Simulation summary

When a (11-20)-oriented film of CdSiP2 (cadmium silicon phosphide) (≈8-Å-thick layer, indices in the ordered crystal's lattice basis) is calculated with AM05, the electron affinity (EA) is 4.54 eV.
We ran DFT-PBE on Bi4Sb4Te3Se3 (Cm) and found that its average distance between Bi and its 3 nearest neighbours is 3.015 angstrom and its average distance between Sb and its 3 nearest neighbours is 2.959 angstrom.
We ran DFT (LDA) on a (11-20) slab of β-sodium disulfide (film 4.5 angstroms in thickness) and found that its calculated smallest valence-to-conduction band gap at the same k-point is 1.776 eV.
When AlGa2As3 (I-4m2) is calculated with DFT-PBE, the arithmetic mean of the Voigt and Reuss shear moduli is 40.48 GPa, the modulus of elasticity (Hill average) is 100.1 GPa, the C11 is 124.3 GPa, the C12 is 21.26 GPa, the C13 is 44.16 GPa and the C33 is 100.9 GPa.